First-principles data

formula; space group; method; interband ε2 at 0.5 eV; interband ε2 at 0.75 eV; interband ε2 at 1 eV; interband ε2 at 1.25 eV; interband ε2 at 1.5 eV; interband ε2 at 2 eV
hexagonal PrRh6Ge4; P-6m2, hexagonal; r²SCAN; 37; 44; 35; 28; 28; 21
hexagonal Y2Cu3Al; P6_3/mmc, hexagonal; r²SCAN; 41; 40; 48; 37; 25; 19